Hf<sub>4</sub>Zr<sub>3</sub>Sn (space group No. 25) by DFT-r2SCAN -> mean density of states in a window of roughly ±0.2 eV centred on E<sub>F</sub> 0.818 states/eV per atom
corundum-type titanium(III) oxide, uniaxial strain ∥ [0001]: +1% by DFT-PBE (remark: doubtful) -> mean density of states in a window of roughly ±0.2 eV centred on E<sub>F</sub> 0.456 states/eV per atom
Ti<sub>3</sub>Ta<sub>2</sub>Pt<sub>4</sub>Cu (space group No. 99) by DFT-PBE -> mean density of states in a window of roughly ±0.2 eV centred on E<sub>F</sub> 0.988 states/eV per atom
VMoS4, sheet by DFT-PBEsol -> mean density of states in a window of roughly ±0.2 eV centred on E<sub>F</sub> 0.533 states/eV per atom